Calculated properties

According to DFT-PBEsol, Ti48C12N40 (amorphous) (amorphized by a melt-quench cycle) (remark: some light atoms bonded to each other; a learned potential made the glass) has a typical C–C NN distance of 1.91 Å, a typical interatomic distance from carbon to the closest nitrogen of 2.74 Å, a typical interatomic distance from carbon to the closest titanium of 2.05 Å, a typical N–N NN distance of 2.72 Å, a typical interatomic distance from nitrogen to the closest titanium of 1.97 Å and a typical Ti–Ti NN distance of 2.77 Å.